{"compound": "monoclinic La₄Zn₄Al₃In", "space_group": "Pm", "method": "WC", "remark": "doubtful: it includes the strain energy of another functional's geometry", "energy relative to the composition-weighted average of LaZnAl and LaZnIn in their C2/m forms [meV atom⁻¹]": 3.647}